Computed values

crystal; symmetry; system; method; remark; result
AlRh; Pm3̄m, #221; antisite mixing between the sublattices, chemical long-range order 0.00 on a scale from 0 for random to 1 for ordered; DFT-PBEsol; "the lattice partly rebuilt itself on relaxing; a cell changed shape, which a film might not allow; not fully relaxed"; "DOS at EF 0.51 states/(eV atom); energy per atom relative to the perfect crystal 0.442 eV per atom"
gaseous Ge(OH); -; name: hydroxogermanium; ωB97M-V//ωB97X-D3(BJ); -; "ΔE_relax (cation, neutral geometry → cation geometry) -0.26 eV; energy change of the anion on relaxation from the neutral geometry -0.11 eV"